Simulation summary

According to r2SCAN+U, AcNiOsO₆ [P312, No. 149] has a DOS effective mass md* of the conduction band of 4.3 m_e, an effective density of states in the conduction band at 300 K of 2.2e+20 cm^-3, a gap to the next-higher conduction band in the same spin channel of 0.00 eV, a valence-band hole effective mass of 5.5 m_e, a hole density-of-states effective mass of 7.0 m_e and a valence band effective density of states Nv at 300 K of 4.6e+20 cm^-3.

At the r2SCAN meta-GGA level, Na₂PbRh₂O₆ [C2/m, No. 12] shows a DOS effective mass md* of the conduction band of 0.72 m_e, an effective density of states in the conduction band at 300 K of 1.5e+19 cm^-3, an energy distance from the lowest conduction band to the next of 1.12 eV, a valence-band hole effective mass of 4.2 m_e, a hole density-of-states effective mass of 5.9 m_e and a valence band effective density of states Nv at 300 K of 3.6e+20 cm^-3.